Computed values

first intermediate in the aqueous cleavage of the Ge-Ge bond of Ge(OGeH3)3-GeH3 (a cluster model of germanium under its native oxide) by F⁻, 3 further explicit waters, etchant at 1 mol/L, associative path; at this point: adduct; ωB97M-V/SMD//B3LYP-D4; Ge-Ge Wiberg bond order (bond to the leaving group) 0.89; intrinsic atomic orbital charge on the central Ge 1.33 e; intrinsic atomic orbital charge on the leaving Ge 0.23 e; Ge-F Wiberg bond order (new bond) 0.36
first transition state in the aqueous oxidation of the Ge-Ge bond of Ge(OH)3-GeH3 (a cluster model of germanium) by H2O2 with HCl, 3 further explicit waters, etchant at 1 mol/L, its parts already together, multistep oxidation; at this point: Ge-Cl forms and Ge-Ge breaks; ωB97M-V/SMD//B3LYP-D4; Ge-Ge Wiberg bond order (bond to the leaving group) 0.71; intrinsic atomic orbital charge on the central Ge 1.20 e; intrinsic atomic orbital charge on the leaving Ge 0.41 e
second transition state in the aqueous cleavage of the Ge-Ge bond of Ge(OH)3-GeH3 (a cluster model of germanium) by water (helped by H3PO4), 3 further explicit waters, etchant at 1 mol/L, associative path; at this point: Ge-O forms and H transfer; ωB97M-V/SMD//B3LYP-D4; Ge-Ge Wiberg bond order (bond to the leaving group) 0.89; intrinsic atomic orbital charge on the central Ge 1.31 e; intrinsic atomic orbital charge on the leaving Ge 0.26 e; Ge-O Wiberg bond order (forming bond) 0.42
the second transition state in the aqueous cleavage of the Ge-Ge bond of Ge(GeH3)3-GeH3 (a cluster model of germanium) by F⁻ with NH4⁺, 3 further explicit waters, etchant at 1 mol/L, its parts already together, direct path with no adduct; at this point: H transfer; ωB97M-V/SMD//B3LYP-D4; Ge-Ge Wiberg bond order (bond to the leaving group) 0.04; intrinsic atomic orbital charge on the central Ge 0.44 e; intrinsic atomic orbital charge on the leaving Ge -0.02 e